SiH3(NMe2) adsorbed on a free monolayer of WSe2, coverage 0.66 per nm², intact / r²SCAN+rVV10 / shortest nonbonded distance from H of the adsorbed species to Se of the substrate surface: 3.06 Å